compound & symmetry & system & functional & result \\
\hline
TaNb6MoC4 & P3m1 & - & HSE12s & electronic density of states near the Fermi level (within about 0.4 eV) 0.296 states/eV per atom \\
Ba2IrO4 & I4/mmm & neutral Ir vacancy, 35-atom cell & mBEEF & electronic density of states near the Fermi level (within about 0.4 eV) 0.575 states/eV per atom \\
CuPt$_{3}$Ca$_{2}$As$_{4}$ & C222 & Si replacing As (SiAs) (site 2 of 3), 1 in 12 & DFT-PBEsol & electronic density of states near the Fermi level (within about 0.4 eV) 0.351 states/eV per atom \\
SrIr4In6 & I-42m & - & DFT-r2SCAN & electronic density of states near the Fermi level (within about 0.4 eV) 0.619 states/eV per atom \\
D019 GaFe$_{3}$ & - & Ni replacing Fe (NiFe), 1 in 18 & DFT-r2SCAN & electronic density of states near the Fermi level (within about 0.4 eV) 0.592 states/eV per atom; spin polarization around the Fermi energy -41.94 %; total spin magnetic moment of the cell 43.04 Bohr magnetons; maximum site-projected spin moment 2.722 Bohr magnetons \\
Sc$_{5}$Si$_{3}$ & P6$_{3}$/mcm & - & DFT-HSE06 & electronic density of states near the Fermi level (within about 0.4 eV) 0.434 states/eV per atom \\
CdZr3 & Fmmm & - & DFT-r2SCAN & electronic density of states near the Fermi level (within about 0.4 eV) 0.923 states/eV per atom; G$_{H}$ 45.10 GPa; isotropic Young's modulus in the Voigt–Reuss–Hill (VRH) scheme 117.0 GPa; Poisson's ratio from the Hill-averaged bulk and shear moduli 0.296; aggregate compressional wave velocity V$_{P}$ 4.640 km/s; speed of sound (shear waves, polycrystal) 2.496 km/s \\
Al$_{8}$NiSc$_{2}$ & P4/mmm & neutral Ni-on-Al antisite (NiAl) (site 3 of 3), 44-atom cell & DFT-PBEsol & electronic density of states near the Fermi level (within about 0.4 eV) 0.331 states/eV per atom \\
Cu$_{5}$Ag$_{2}$Ni & Pmmm & - & DFT-HSE06 & electronic density of states near the Fermi level (within about 0.4 eV) 0.264 states/eV per atom \\
V$_{3}$C$_{2}$ & R$\bar{3}$c & - & rVV10 & electronic density of states near the Fermi level (within about 0.4 eV) 0.585 states/eV per atom \\
TaMoS3Se & R3m & As substituting for Se, 1 in 4 & r2SCAN+SOC & electronic density of states near the Fermi level (within about 0.4 eV) 0.510 states/eV per atom \\
W$_{3}$TaSi$_{8}$ & C2/m & - & DFT-PBEsol & electronic density of states near the Fermi level (within about 0.4 eV) 0.214 states/eV per atom \\
TaScC$_{2}$ & Pmmn & neutral Ta vacancy (VTa), 32-atom cell & DFT-r2SCAN & electronic density of states near the Fermi level (within about 0.4 eV) 0.285 states/eV per atom \\
CoRu$_{5}$MoTa & I4mm & - & DFT-r2SCAN & electronic density of states near the Fermi level (within about 0.4 eV) 0.978 states/eV per atom; excess enthalpy over a mechanical mixture of P4/mmm Ta$_{2}$Ru$_{5}$Co and P4/mmm Mo$_{2}$Ru$_{5}$Co -3.633 meV per atom \\
Ru3GaAl2 & Cmmm & neutral Ru vacancy (next to 6 Al and 2 Ga), 24-atom cell & vdW-DF-C09 & electronic density of states near the Fermi level (within about 0.4 eV) 0.759 states/eV per atom \\
Zr$_{3}$N$_{2}$ & C2/m & - & mTASK & electronic density of states near the Fermi level (within about 0.4 eV) 0.375 states/eV per atom \\
IrMgO$_{4}$ & Pnc2 & - & vdW-DF2 & electronic density of states near the Fermi level (within about 0.4 eV) 0.671 states/eV per atom \\
Ag$_{2}$Pt$_{3}$ & P1 & neutral Ag vacancy (VAg) (site 2 of 4), 30-atom cell & DFT-r2SCAN & electronic density of states near the Fermi level (within about 0.4 eV) 0.817 states/eV per atom \\
Ta3V8Au & P3m1 & neutral Ta vacancy (next to 1 Au, 3 Ta and 12 V), 36-atom cell & optB86b-vdW & electronic density of states near the Fermi level (within about 0.4 eV) 1.122 states/eV per atom \\
AlTa$_{2}$C MAX phase & - & Si replacing C (SiC), 1 in 8 & DFT-PBEsol & electronic density of states near the Fermi level (within about 0.4 eV) 0.342 states/eV per atom \\
LaRuPd2Al4 & R-3m & neutral Al-on-Ru antisite, 32-atom cell & optB88-vdW & electronic density of states near the Fermi level (within about 0.4 eV) 0.440 states/eV per atom \\
AlGa$_{6}$Mg & P4/mmm & - & DFT-HSE06 & electronic density of states near the Fermi level (within about 0.4 eV) 0.321 states/eV per atom \\
Mg2Ti3AlS8 & R-3m & neutral Ti vacancy, 28-atom cell & DFT (LDA) & electronic density of states near the Fermi level (within about 0.4 eV) 0.463 states/eV per atom; total spin magnetic moment of the cell 0.000 Bohr magnetons; maximum site-projected spin moment 0.000 Bohr magnetons \\
Mg14YSn & Amm2 & neutral C interstitial, 32-atom cell & DFT (LDA) & electronic density of states near the Fermi level (within about 0.4 eV) 0.379 states/eV per atom \\